First-principles data

At the r2SCAN level, Er on In's site in InAl7N8 [Cm] (an ordered alloy) shows a dNN(Er–N) at q = +1 of 2.11 angstrom, an Er off-site displacement, q = +1 of 0.14 angstrom, a dNN(Er–N) at q = 0 of 2.12 angstrom and an Er off-site displacement, q = 0 of 0.04 angstrom.
According to HSE06, Er at the Si position in alpha-trisilicon tetranitride (6c Wyckoff site, 4 N neighbors, mean distance 1.74 Å) has a dNN(Er–N) at q = +1 of 2.17 angstrom, an Er off-site displacement, q = +1 of 1.93 angstrom, a dNN(Er–N) at q = -1 of 2.09 angstrom and an Er off-site displacement, q = -1 of 0.17 angstrom.